Y4C4IBr3, 2D form by revPBE (remark: doubtful: it includes the strain energy of another functional's geometry) => mixing energy relative to isostructural YCBr and YCI sheets 0.729 meV/atom